{"compound": "adsorbed SiH3CH3 on Si-terminated NbSi2(10-12) carrying 6.5 pre-adsorbed Br per nm²", "system": "A = 1.53 nm²", "method": "rev-vdW-DF2", "remark": "the surface itself rearranges; an adsorbed state may be short-lived", "C-H bond length of the adsorbed species [Å]": 1.10, "C-Si bond length of the adsorbed species [Å]": 1.88, "maximum Si–H bond distance in the adsorbate [Å]": 1.50}